Calculated properties

DFT-r2SCAN gives the (111) surface of TaMnAl (Cmcm) a surface energy γ of 2.49 J m-2.

r2SCAN+rVV10 gives a Mn2Be2Zn2Ba2As2Te5(100) slab (I-4m2, No. 119) a surface energy γ of 0.86 J m-2.

DFT-r2SCAN gives a RuFe2Mn(111) slab (P4/mmm, No. 123) a surface energy γ of 2.32 J m-2.

DFT-r2SCAN gives a ZnCo2Fe(110) slab (Fm-3m, No. 225) a surface energy γ of 2.12 J m-2.

r2SCAN+rVV10 predicts that a Cd2SbAs(111) slab (Pca21, No. 29) has a surface energy γ of 0.59 J m-2.

DFT-r2SCAN predicts that the (001) surface of Al2W3N6 (Cm) (remark: may be polar) has a surface energy γ of 2.52 J m-2.

DFT-r2SCAN predicts that a tetragonal copper manganese arsenide(111) slab has a surface energy γ of 0.66 J m-2.

DFT-PBEsol gives a SnCu3(100) slab (Pmma, No. 51) a surface energy γ of 0.97 J m-2.